crystal  space group  method  lowest Γ-point phonon frequency excluding acoustic modes (imaginary reported as negative) [cm^-1]
tetragonal AlGa2InP4  No. 121  HSE06  95.34